First-principles data

crystal	space group	case	method	volume [Å³/atom]
MgCd3Zn2S6	P3m1, #156	-0.75% uniaxial deformation along [1-100]	DFT (PBE)	23.4
TaNbO5	P21/m, #11	-	CHGNet 0.3.0 (machine-learned potential)	14.3